DFT results

According to RPBE, B diffusion along the Σ11 (113)[1-10] symmetric tilt grain boundary in fcc Rh (remark: the same calculation in r2SCAN missed its lab check) has an Em of interstitial B along [1-10] of 1.81 eV and an Em of interstitial B along [33-2] of 2.13 eV.